Simulation summary

Within DFT (r2SCAN), CoGaMnNb [F4̄3m] (remark: doubtful: the average over energy may be far from the value at the Fermi level itself, and can even change the other way) is found to have a DOS within ~0.4 eV of EF of 0.301 states/eV per atom.